Computed values

Crystal	Space group	System	Functional	Remark	Change in the relaxed work of separation per Co atom (its segregation energy from the crystal to the new surface, negative if it embrittles) [eV]	Relative change in the relaxed work of separation (from the pure crystal's) [%]
Ru	P63/mmc	cleavage through a sheet of Co on Ru sites in the (0001) plane, 15.79 Co per nm² or 1 per primitive cell of the plane, neutral cell, cut between atomic planes 2.13 Å apart	r2SCAN+rVV10 on r2SCAN geometries	the same calculation in r2SCAN missed its lab check	-0.37	-14.5